DFT results

DFT (PBEsol) gives CrMoIr2 (P2/m) a mean bond length between the Mo site and its 12 nearest neighbours of 2.700 Å.